DFT results

Mg2GaO2(BO3) (P2/m); r²SCAN; density 4.06 g/cm³; cohesive energy of the solid 5.59 eV per atom
NiFe2VO6 (R32); r²SCAN; density 5.38 g/cm³; decomposition energy ΔEd (compound minus competing phases) 59 meV atom⁻¹; cohesive energy of the solid 5.41 eV per atom
TlSrTaO4 (Cmc2_1); HSE06; theoretical smallest direct gap 2.79 eV; density 8.21 g/cm³; decomposition energy ΔEd (compound minus competing phases) 60 meV atom⁻¹
KBaMn4P4 (P4/mmm); r²SCAN; magnetic moment per atom 0.00 μB per atom